First-principles data

LuAM (LuAM), (011) facet; r2SCAN; surface energy γ 1.49 J m-2
Ir$_{3}$Fe$_{13}$ in P4/mmm, tetragonal; r2SCAN (remark: 39% if the elements aren't told apart); area fraction of the dominant facet family in the Wulff shape 26 %
Sn$_{3}$CaTe$_{4}$ in R$\bar{3}$m, rhombohedral, (0001) facet; r²SCAN+rVV10; surface energy γ 0.40 J m-2
PdSc in Pm$\bar{3}$m, cubic, (211) facet; r2SCAN; workfunction 3.36 eV
hafnium germanate in I4$_{1}$/a, tetragonal; r2SCAN; volumetric mass density 8.45 g/cm3; formation energy with respect to competing phases -14 meV atom⁻¹; energy of cohesion 6.42 eV per atom
BaLaPd2Sb2 in P-3m1; r2SCAN; ΔH$_{f}$ -1.17 eV per atom
Ba$_{5}$P$_{4}$ in Pnma, orthorhombic; r²SCAN+rVV10 (remark: without LO-TO splitting); highest-frequency Γ mode without LO–TO splitting 368 cm⁻¹
GaZnGeAs$_{3}$ in P222$_{1}$, orthorhombic, (301) facet; r2SCAN; surface energy γ 0.74 J m-2